Calculated properties

YCu2ScTe4 in P2/m | r2SCAN+rVV10 | volume 27 Å³/atom
Ga2TeS2 in No. 9, (10-1) surface plane | r2SCAN+rVV10 | surface energy 0.5 J/m2
MgGe2Te4 in R-3m, (0001) surface | r2SCAN+rVV10 | surface energy 0.2 J/m2
Pb8HfTi7O24 in No. 221 | hybrid DFT (HSE06) | computed band gap 2.8 eV
Ti2NbGa in No. 63, (110) surface plane | DFT (r2SCAN) | work function 4.0 eV
Y2IrGe in No. 11, (10-1) surface plane | DFT (r2SCAN) | work function 3.1 eV
PdBi in No. 194 | DFT (r2SCAN) | energy of formation -0.3 eV/atom
Sr2Ag6In in No. 63, neutral vacancy on the Sr sublattice | DFT (r2SCAN) | change of the net moment by a vacancy 0.00 μB
Cs2PbBi2 in No. 12, (112) surface plane | r2SCAN+rVV10 (remark: perhaps lowered by a distortion) | surface energy 0.3 J/m2
Y2ZnSe4 in No. 227 | hybrid DFT (HSE06) | computed band gap 1.1 eV
CaCo2O4 in Pnma | hybrid DFT (HSE06) | computed band gap 3.6 eV
olivine-type Ca2SiSe4 | the study of doping limits (r2SCAN+rVV10, against HSE06's band edges) | p-type doping limit above the valence-band top 0.07 eV
Ag2ZnGeTe2Se2 in No. 5 | the study of doping limits (r2SCAN+rVV10, against HSE06's band edges) | n-type doping limit below the conduction-band bottom 0.30 eV | p-type doping limit above the valence-band top -0.09 eV
KSbSe2 in No. 2 | an optimally tuned hybrid with spin-orbit coupling | computed band gap 2.4 eV
W2B3 in No. 44 | DFT (r2SCAN) | bulk modulus 342 GPa
Ag2GeTeS2 in No. 9 | r2SCAN+rVV10 | density 5.67 g/cm³ | cohesive energy 3.36 eV/atom
Ti4VSi3 in No. 140, (210) surface plane | DFT (r2SCAN) | surface energy 2.5 J/m2
AlVO3 in No. 148 | hybrid DFT (HSE06) | computed least direct gap 3.20 eV | density 4.51 g/cm³ | energy above competing phases 21 meV/atom
VNiGe in No. 62 | DFT (r2SCAN) | volume 13 Å³/atom
Rb4In2S5 in P-1 | DFT (r2SCAN) | bulk modulus 19 GPa
B2 PdCu | DFT (r2SCAN) | density 10.67 g/cm³ | energy above competing phases -15 meV/atom | cohesive energy 4.12 eV/atom | states at Fermi level 0.55 per eV per atom
AsSe2 in No. 5 | r2SCAN+rVV10 | computed band gap 1.2 eV
NaBC in No. 194 | r2SCAN+rVV10 | volume 9 Å³/atom
stannite copper cadmium tin selenide in No. 121, face: (0 0 1) | DFT-PBEsol | share of the equilibrium shape on {001} 24.4 %
Sr2SnS4 in Ama2 | DFT (r2SCAN) | bulk modulus 35 GPa
Ba2VO4 in No. 14 | r2SCAN+U | density 5.33 g/cm³ | energy above competing phases -8 meV/atom
NaV4O8 in No. 87 | DFT (r2SCAN) | density 4.20 g/cm³ | energy above competing phases 55 meV/atom | cohesive energy 5.84 eV/atom | states at Fermi level 0.30 per eV per atom
Co6Si2B in No. 189, spin polarization neglected | DFT (r2SCAN) | density 8.00 g/cm³ | cohesive energy 5.00 eV/atom | states at Fermi level 1.484 per eV per atom
Fe6CoAl in No. 123, (111) surface plane | DFT (r2SCAN) | work function 4.2 eV
Hf7IrO16 in No. 1 | DFT (r2SCAN) | energy of formation -3.4 eV/atom
LaRhSn in No. 189 | DFT (r2SCAN) | shear modulus 33 GPa | Young's modulus 90 GPa
La2Ni2O5 in No. 15 | hybrid DFT (HSE06) | energy of formation -2.5 eV/atom